DFT results

The recoil ejection of HfCl from the surface of HfO$_2$(-111) (monoclinic), bare then modified, O ⟶ 2 Cl at 3.1 nm⁻² (outward-normal kick to the whole HfCl group incl. shared ligands, 4 Hf-O, 1 Hf-Cl and 1 Cl-Hf bonds to the surface, Hf 2.33 Å below the highest atom, 1.31 nm² cell, 0 K) was studied in r2SCAN+rVV10 on r2SCAN geometries (remark: not checked against measurements), where its frozen-atom removal energy (to take neutral HfCl far away with every atom frozen) equals 20.30 eV.